Calculated properties

Formula  Space group  Method  Enthalpy of mixing ΔH<sub>mix</sub> from the C2/m end members Rb<sub>2</sub>BaCd<sub>2</sub>Se<sub>4</sub> and Rb<sub>2</sub>BaCd<sub>2</sub>S<sub>4</sub> [meV/atom]
Rb<sub>2</sub>BaCd<sub>2</sub>SeS<sub>3</sub>  Cm, no. 8  DFT (PBEsol)  7.602